Computed values

We ran HSE06 on r2SCAN+rVV10 geometries on La/W-codoped Hf₀.₅Zr₀.₅O₂ in the antipolar Pbca phase, 12.5 cation% La and 6.25 cation% W (stress-free, one quasi-random Hf13Zr13La4W2O64 cell) (remark: not checked against measurements) and found that its calculated band gap (counting any defect levels) is 3.79 eV.